Si(111), with one H on each top Si atom, after replacing 5.2 H per nm² by Br, 1.15 nm² cell / r²SCAN+rVV10 (remark: this method missed its lab check on level shifts) / vacuum-level shift ΔE$_{vac}$ from the unmodified surface, with the slab-interior potential as reference 0.70 eV
β-Si3N4(0001) with 6.0 NH2 and 6.0 NH per nm², etch step (*N)2GeF2 + HF(g) + H2O(g) → (*N)GeF3···*NH + H2O(g) (HF adding across the Ge-N back bond, with H2O as the proton's relay; once the site has reacted with 1 HF; Ge in place of the reacting Si atom; the site also has a dative bond to *NH2), 1.50 nm² cell / r²SCAN+rVV10 (remark: a lower adsorbed state, with the proton already passed, may exist) / vibrational zero-point correction to ΔE‡ with respect to the pre-reaction adsorption complex -0.13 eV / zero-point correction ΔE$_{ZPE}$ to the adsorption energy of the co-adsorbed reactant pair 0.17 eV
sublimation 1/2 In2(dmap)2(Me)4(s) → InC7H18NO(g), molecular crystal, sp. gr. P21/c, Z$_{prim}$ = 4, one ordered configuration of the disordered crystal / r²SCAN-D4//rev-vdW-DF2 (remark: the same calculation in rev-vdW-DF2 missed its lab check on differences between like compounds) / sublimation energy excluding zero-point and thermal contributions 132.9 kJ mol⁻¹ / molar enthalpy of sublimation at T = 298 K, taken as the electronic sublimation energy minus 2RT 127.9 kJ mol⁻¹
decomposition of surface-bound SiFN(CH$_{3}$)$_{2}$ to surface-bound N(CH$_{3}$)$_{2}$ and SiF on silicon-terminated CoSi$_{2}$(111) / harmonic transition-state theory on rev-vdW-DF2 (remark: this method missed its lab check on barriers) / log10 of the forward rate constant in s⁻¹ at 200 °C 8.2 / log10 of the forward rate constant in s⁻¹ at 300 °C 9.1 / log10 of the forward rate constant in s⁻¹ at 400 °C 9.6 / 300 °C reverse rate constant per site at unit coverages, log10(k/s⁻¹) 10.0
the gas-phase abstraction TaI5 + H → TaI4 + HI / CCSD(T)//ωB97X-D3(BJ) (remark: the same calculation in ωB97M-V missed its lab check on transition metals' reaction enthalpies; strong spin-orbit coupling is left out) / ΔH$_{r}$(T = 298 K) -112.3 kJ mol⁻¹
F-terminated amorphous SiO$_{2}$ (4.1 F nm⁻²), reaction Ru(tmm)(CO)3 → Ru(tmm)(CO)2* + CO (Ru(tmm)(CO)3 = tricarbonyl(trimethylenemethane)ruthenium), in-plane cell area 1.45 nm² / r²SCAN+rVV10 (remark: one patch of a glass that a learned potential made; the slab has a lower form) / Ru–O separation at the saddle point for the bond that forms 2.72 Å / d$_{TS}$(Ru–C) of the bond cleaved in the reaction 2.81 Å / lower bound on the saddle-point imaginary frequency 102 cm⁻¹ / ZPE contribution to the energy of the transition state measured from the separated reactants -0.04 eV
Rh(111) with a terrace Br coverage of 1.0 nm⁻², etch step *RhBr + *Br → RhBr2(g) (the Rh is an adatom, and takes Br from the terrace), 0.99 nm² slab cell / RPBE//r²SCAN+rVV10 (remark: not checked against measurements; its electronic state is in doubt; r2SCAN+rVV10's magnetism here may be an artefact; the saddle may be that of another motion) / forward activation energy 0.18 eV / reverse barrier from the adsorbed products 0.41 eV
Ruddlesden-Popper phase Ca$_{3}$Zr$_{2}$O$_{7}$, (001) film at 0% biaxial strain, space group Cmc21, the ideal Ruddlesden-Popper cell's axes a ≤ b / PBEsol on r²SCAN+rVV10 geometries (remark: this method missed its lab check) / electronic dielectric constant along a 4.40 / ε$_{∞}$ along b 4.40 / high-frequency relative permittivity parallel to the c axis 4.29
cluster of 5 Ag atoms on TiN(111) where the next N layer is replaced in full by F, lowest in energy among the flat-lying isomers / r²SCAN+rVV10 (remark: an idealized termination) / minimum intra-cluster Ag-Ag bond length 2.66 Å / distance to the nearest surface F atom 2.85 Å / overall charge state of the cluster from Bader charge analysis 0.31 e / cluster-projected net spin moment, Hirshfeld scheme 0.7 μ_B / binding energy of the cluster to the surface, relative to the free cluster in the same frozen geometry (positive if bound) 0.84 eV
monoclinic hafnia (space group P2$_{1}$/c), vacant Hf site (Va$_{\mathrm{Hf}}$), spin state with total moment 0 μB for defect charge -2 and 1 μB for defect charge -3, metastable form of the defect at charge -2 / DD-r²SCAN (remark: one charge is never the lowest (negative U)) / (-2/-3) charge transition level above the VBM 1.95 eV / (-2/-3) charge transition level below the CBM 4.63 eV
amorphous Al$_{2}$O$_{3}$ with 7.2 OH/nm², reaction O-H* + Mo(NtBu)2(NMe2)2 → O-Mo(NtBu)2(NMe2)* + HNMe2 (Mo(NtBu)2(NMe2)2 = bis(tert-butylimido)bis(dimethylamido)molybdenum) at a full inhibitor layer of aniline (bound by aniline + OH* → C6H6N* + H2O; 4.5 per nm²), in-plane cell area 1.11 nm² / r²SCAN+rVV10 (remark: not checked against measurements; a surface atom is drawn up, over an unknown barrier; crowded by its periodic images; from a constrained structure, not a true saddle; one patch of a glass that a learned potential made; the slab has a lower form) / energy barrier with respect to the adsorbed state 10.39 eV
the reaction SiHI3* → SiHI2* + I* on Si-terminated hexagonal MoSi2(10-11) / RPBE//rev-vdW-DF2 (remark: the saddle is mainly another motion than the bond's breaking; further bonds break past the saddle; the reactant is unbound in this method, so this means little) / E$_{TS}$ − E$_{IS}$, with the adsorbed reactant as initial state 0.38 eV
N_O defect in a-In-Ga-Zn-O with a cation ratio of In:Ga:Zn = 2:1:1, on O site, pre-defect bond distances to Ga/In/In = 1.87/2.05/2.14 Å / hybrid DFT (HSE06) (remark: a learned potential made the glass; not checked against measurements, and a related check on crystals missed; the RPA puts such levels lower in energy; one site in one model) / (+1/-1) charge transition level below the CBM 0.84 eV
wurtzite-type GaN with dysprosium substituted on 4.17% of the cation sites, no applied stress, one SQS realization with cell contents Ga$_{46}$Dy$_{2}$N$_{48}$ / DFT (PBEsol) (remark: not checked against measurements) / piezoelectrically stiffened longitudinal sound velocity along the c axis 7.53 km s⁻¹
amorphous InGaZnO4 (cooled at 270 K/ps), Zn atom (bonded to 4 O; 3.30 Å from the defect) at an O vacancy holding one H (charge +1; as H on metal; the missing O was bonded to 2 In and 1 Ga; nearest metals Ga at 1.9 Å, In at 2.3 Å, In at 2.6 Å, Zn at 2.8 Å and In at 3.1 Å) / HSE06 on r²SCAN geometries (remark: such values missed their lab check; a learned potential made the glass) / QCC C_Q for Zn-67 44.2 MHz
gas-phase reaction Zr(N(CH3)2)4 + SiH(NH2)3 → ZrH(N(CH3)2)3 + Si(NH2)3(N(CH3)2), second reactant: a molecular model of a hydride on nitride; surface modeled: silicon nitride / ωB97M-V//ωB97X-D3(BJ) (remark: not checked against measurements; the saddle lies below the separated products; another of the model's groups binds in the highest saddle, which may lie too low) / enthalpy of the singlet transition state relative to the separated reactants at 298 K -45.5 kJ mol⁻¹
the aqueous equilibrium [Fe(H2O)6]²⁺ + NO3⁻ ⇌ [Fe(NO3)(H2O)5]⁺ + H2O, ligand, in any protonation state: nitrate / r²SCAN-D4/SMD//B3LYP-D4 with 12 explicit outer waters (remark: the same calculation in ωB97M-V/SMD missed its lab check; the method's mean absolute error on like measurements is 1.9 log units) / lg K for complex formation at 25 °C -0.8
CH$_{3}$NCH$_{2}$* dissociation to CH$_{3}$NCH* and H* on NiSi(010) with mixed Ni/Si termination (indexed with b < a < c) / RPBE//rev-vdW-DF2 (remark: not checked against measurements) / reaction energy with each species adsorbed separately 0.21 eV
asymmetric 40.5° grain boundary (5 -14 3)/(-5 -13 6) (Σ23) in CsCl-type NiAl / PBEsol + Landauer transport (remark: the same calculation in r2SCAN missed its lab check on pure metals' clean boundaries) / ASR (area-specific resistance) 0.770 fΩ m² / average probability that an electron coming from the (5 -14 3) grain is reflected 43.5 % / average probability that an electron coming from the (-5 -13 6) grain is reflected 44.7 % / Landauer conductance per unit cross-sectional area 0.5735 ×10¹⁵ S/m²
adsorbed CH$_{3}$CH$_{2}$OH on W(110) / rev-vdW-DF2 / minimum adsorbate–surface O–W distance 2.22 Å / intramolecular C–H bond length of the adsorbed species 1.10 Å / intra-adsorbate C–C bond length 1.51 Å / intramolecular C–O bond length of the adsorbed species 1.46 Å / intramolecular O–H bond length of the adsorbed species 0.98 Å
Mo(110) without adsorbates, one impact of a neutral 25 eV F atom, incident perpendicular to a 0 K slab, targeted 0.1 Å from the uppermost Mo atom, undeflected path passing 0.10 Å from a top Mo atom and 1.47 Å from one 2.1 Å below the top, depths positive below and negative above the uppermost host atom / r²SCAN molecular dynamics (remark: one trajectory, not a mean) / ΔPE at 65 fs 8.05 eV / ΔPE at 275.5 fs 5.91 eV
dissociation of an isolated NH$_{2}$Cl molecule into NHCl and H⁻ upon capture of a free electron / ωB97M-V//ωB97X-D3(BJ) (remark: not checked against measurements) / minimum energy thermochemically required for the reaction at 0 K 3.12 eV
second transition state in the aqueous oxidation of the Si-Si bond of Si(OH)3-SiH3 (a cluster model of silicon) by HO2⁻, 2 further explicit waters, etchant at 1 mol/L, multistep oxidation; at this point: Si-O forms, Si-Si breaks, O-O breaks and H transfer / ωB97M-V/SMD//B3LYP-D4 / bond order (Wiberg) of the Si–Si linkage to the departing fragment 0.60 / IAO charge on the central Si atom 1.65 e / leaving-silicon IAO charge 0.24 e
atomic O on the Al-terminated γ-TiAl(110) surface, indices of the four-atom cell, the most weakly bound atom of an adsorbed layer of 4.4 O atoms/nm² (3 per cell), with the others left on the surface, most stable site / rev-vdW-DF2 / max. host atom displacement (combined effect of all O in the cell) 0.32 Å / substrate distortion energy E$_{dist}$ per cell from all oxygen atoms combined 0.86 eV
intermetallic LiRhAl$_{2}$ (space group Fm-3m) / PBEsol + Boltzmann transport with electron-phonon scattering (remark: the same calculation in r2SCAN missed its lab check) / phonon-limited electrical resistivity at 295 K 8.31 μΩ cm / carrier mean free path of the electrons at 295 K, as the ρλ product over the electron-phonon resistivity 10.0 nm
isolated Ar atom on a suspended pristine bilayer of hexagonal SiO$_{2}$ / transition-state theory on RPBE-D3(0) on r²SCAN+rVV10 geometries (remark: not checked against measurements; rough, by a factor of ten or more; no tunnelling) / decadic logarithm of the sheet penetration rate (s⁻¹ per opening, from free gas at 1 bar, 25 °C) -18.7 / decadic logarithm of the sheet penetration rate (s⁻¹ per opening, from free gas at 1 bar, 400 °C) -5.0
binding of the H$_{3}$SiO$_{4}$⁻ anion to [Fe(H$_{2}$O)$_{6}$]²⁺ yielding [Fe(H$_{3}$SiO$_{4}$)(H$_{2}$O)$_{5}$]⁺ + H$_{2}$O in water, ligand, in any protonation state: silicate / ωB97M-V/SMD//B3LYP-D4 with no outer waters (remark: this method missed its lab check; the method's mean absolute error on like measurements is 8.1 log units) / lg K for complex formation at 25 °C 10.6 / standard Gibbs free energy change for the reaction at 25 °C -60.5 kJ mol⁻¹
gaseous nacnac, name: the neutral radical of the N,N'-dimethyl-2,4-pentanediiminato ligand / ωB97M-V//ωB97X-D3(BJ) / adiabatic electron affinity E$_{ea}$ 1.70 eV
decomposition of surface-bound BH$_{2}$OC(CH$_{3}$)(CHC(CH$_{3}$)(O)) to adsorbed acetylacetonate and adsorbed BH$_{2}$ on ruthenium (0001), acac: acetylacetonate / harmonic transition-state theory on r²SCAN+rVV10//rev-vdW-DF2 (remark: the same calculation in rev-vdW-DF2 missed its lab check on barriers) / log10 of the forward rate constant in s⁻¹ at 200 °C 1.7 / log10 of the forward rate constant in s⁻¹ at 300 °C 3.8 / log10 of the forward rate constant in s⁻¹ at 400 °C 5.2 / 300 °C reverse rate constant per site at unit coverages, log10(k/s⁻¹) 6.8 / log10 γ at 300 °C, γ = reaction probability per gas-surface collision 0.0
(10-14) CoCl$_{2}$ with one additional CoCl$_{2}$ unit, reaction Co(TMEDA)* + 2 Cl* → CoCl2(TMEDA)(g) (TMEDA = tetramethylethylenediamine) at the added Co atom (originally bonded to 4 Cl), 1.49 nm² slab cell / rev-vdW-DF2//r²SCAN+rVV10 (remark: not checked against measurements) / etch product desorption energy 1.53 eV
HfO$_{2}$:Ce (Pca2₁, Ce on 6.25% of cation sites), (111)-oriented film at -2% epitaxial strain, biaxial, one Hf$_{30}$Ce$_{2}$O$_{64}$ special quasirandom structure, uniform switching through the t-phase / HSE06 on r²SCAN+rVV10 geometries (remark: the tetragonal structure is distorted) / calculated energy band gap (at the transition state) 4.2 eV
the aqueous cleavage of the Ga-N bond of Ga(OH)2(H2O)-NHGa(OH)2(H2O) (a cluster model of GaN) by HCl, 3 further explicit waters, etchant at 1 mol/L, its parts already together, a path on which the metal first binds the new group / ωB97M-V/C-PCM//B3LYP-D4 (remark: this method missed its lab check; no saddle was found, so a constrained structure stands in for it; includes the metal's uptake of water; the metal may hold too few waters; forms with a further bridge, which can be much lower, were left out) / ΔG‡(TS1) vs. separated reactants (Ga–Cl formation, 25 °C) -19.1 kJ mol⁻¹